DFT results

Task: estimate the r2SCAN meta-GGA result for S substituting for O (site 1 of 3) in LaMoO4F (space group C2/m) (1 in 16).
Answer: unit-cell parameter a 9.783 angstrom, unit-cell parameter b 7.645 angstrom, lattice parameter c 7.359 angstrom, average distance from the dopant atom to the nearest neighboring atom 2.158 angstrom and atomic volume change ΔΩ/Ω0 1.603 %

Task: estimate the PBEsol+DMFT result for the Pb_Sn defect in Na2CoSnO4 (space group P2/m, monoclinic) (1 in 4).
Answer: maximum long-time d-shell magnetic moment in the paramagnetic phase 2.880 μB and largest instantaneous d-electron local moment 2.903 μB

Task: estimate the HSE06 hybrid DFT result for the (0 0 1) facet of TaPt2 (space group Cmcm, orthorhombic) (7.1 Å film).
Answer: E_vac − EF 4.88 eV

Q: What does MACE-MPA-0 (machine-learned potential) give for the (110) surface of LaAgInGa (space group F-43m) (7.5 Å film)?
A: The E_surf is 0.65 J/m^2.

Task: estimate the r2SCAN meta-GGA result for the (1 1 0) facet of Pd7Al3 (space group C2/m, monoclinic) (15.4 Å film).
Answer: E_surf 1.76 J/m^2

Q: What does DFT-LDA give for Sr2Mo12PS15 (space group R3)?
A: The N(E) within ~0.4 eV of EF is 0.511 states/eV per atom.

Task: estimate the MS0 result for the In_Al defect in Zn3Al (space group I4/mmm, tetragonal) (1 in 8).
Answer: N(E) within ~0.4 eV of EF 0.310 states/eV per atom

Q: What does SevenNet-0 (machine-learned potential) give for Sr2RuRhSi2 (space group P-4m2)?
A: The E_f is -0.74 eV atom⁻¹.

Task: estimate the HSE06 hybrid DFT result for the Ga_Zn defect in RuRhZnSn (space group F-43m, cubic) (1 in 8).
Answer: N(E) within ~0.4 eV of EF 0.218 states/eV per atom

Q: What does HSE06 hybrid DFT give for BaSrO2 (space group Cmmm, orthorhombic) (remark: doubtful: the cell and its end members may not have kept one structure)?
A: The excess enthalpy over a mechanical mixture of P42/mnm BaO and P42/mnm SrO is 5.216 meV/atom.

Q: What does r2SCAN meta-GGA give for CsAlSe2 (space group Ama2, orthorhombic)?
A: The E_f is -1.37 eV atom⁻¹.

Task: estimate the DFT (PBEsol) result for Pd8Zn2Sb (space group C2/m, monoclinic) (remark: without LO-TO splitting).
Answer: highest-frequency Γ mode without LO–TO splitting 225 cm^-1

Q: What does r2SCAN+rVV10 give for BaScIrO6 (space group P312, trigonal)?
A: The magnetic moment is 0.22 Bohr magnetons per atom.

Q: What does r2SCAN meta-GGA give for the neutral O_i defect in CuF3 (space group P6_322, hexagonal) (24-atom cell)?
A: The maximum host-atom displacement is 1.051 angstrom.

Q: What does HSE06 hybrid DFT give for the (11-20) facet of InAl4N2P3 (space group R3m, rhombohedral) (3.6 Å film)?
A: The calculated Eg is 2.80 eV.

Q: What does DFT (PBEsol) give for As substituting for Te (site 2 of 4) in Cd4ZnSTe4 (space group Cm) (1 in 12)?
A: The substitutional energy is 1.36 eV.

Task: estimate the HISS+SOC result for the (1 0 0) facet of BaSrSi (space group Pnma, orthorhombic) (8.4 Å film).
Answer: E_vac − E_VBM 2.08 eV

Task: estimate the DFT (PBEsol) result for a neutral Cr-on-Cu antisite in BaCuCrAs2 (space group I-4m2) (25-atom cell, from the pure elements) (remark: doubtful).
Answer: defect formation energy 0.28 eV

Q: What does DFT (PBEsol) give for the neutral V_Sn defect (6-fold site) in Mn3Sn2S2 (space group R-3m, rhombohedral) (28-atom cell)?
A: The net magnetic moment of the simulation cell (spin only) is 23.98 μB and the highest spin magnetic moment among all atomic sites is 2.047 μB.

Q: What does DFT-LDA give for the (1 0 0) facet of CaNiGe (space group P4/nmm, tetragonal) (12.4 Å film) (remark: doubtful: it includes the strain energy of another functional's geometry)?
A: The E_surf is 1.11 J/m^2.

Q: What does HSE06 hybrid DFT give for a (10-10)-oriented film of Zr3Mn3Ge2Si (about 11 Å thick (on the ordered crystal's own axes), with Ga for the outermost Ge) (remark: doubtful)?
A: The E_vac − EF is 3.61 eV.

Task: estimate the HSE06 hybrid DFT result for the (100) surface of La2Y2Ge2O (space group I4/mmm) (4.5 Å film).
Answer: calculated Eg 0.00 eV

Task: estimate the HSE06 hybrid DFT result for the neutral V_Cu defect (site 2 of 3) in ZrCu9In2 (space group R-3m, rhombohedral) (36-atom cell).
Answer: N(E) within ~0.4 eV of EF 0.374 states/eV per atom

Q: What does SOGGA give for the Zr_Zn defect in Zn2SiO4 phase II (1 in 8)?
A: The substitutional energy is -1.49 eV.

Task: estimate the DFT (PBEsol) result for a neutral Ti vacancy in MgTi2C (space group P63/mmc) (32-atom cell, from the pure elements).
Answer: defect formation energy 4.36 eV

Q: What does DFT (PBEsol) give for Ga2Al3N4P (space group I-4m2)?
A: The E_f is -0.91 eV atom⁻¹.

Task: estimate the r2SCAN-L result for the Sc_Sr defect (site 3 of 4) in Sr7Ca3 (space group C2/m, monoclinic) (14.3% Sc).
Answer: N(E) within ~0.4 eV of EF 1.486 states/eV per atom

Q: What does WC give for the Cd_Al defect (site 4 of 4) in Pt2AgCuAl4 (space group Pmm2, orthorhombic) (1 in 16)?
A: The N(E) within ~0.4 eV of EF is 0.255 states/eV per atom.

Q: What does HSE06 hybrid DFT give for the (0 1 0) facet of In4Sn5 (space group C2/m, monoclinic) (4.8 Å film)?
A: The calculated Eg is 0.00 eV.

Q: What does DFT (PBEsol) give for Ti2ZnAl (space group P4/mmm)?
A: The calculated Eg is 0.00 eV.

Task: estimate the DFT-LDA result for the Cl_O defect (site 1 of 2) in Na3Ca2TaO6 (space group Fddd, orthorhombic) (1 in 12) (remark: doubtful: differences from other cells or methods may come from unequal k-meshes, smearings or other settings).
Answer: highest spin magnetic moment among all atomic sites 0.494 μB

Q: What does r2SCAN+SOC give for the neutral Bi_Zr defect (4-fold site) in Zr6SnBi2 (space group P31m, trigonal) (27-atom cell, from the pure elements) (remark: doubtful: it includes the strain energy of another functional's geometry)?
A: The defect formation energy is 2.64 eV.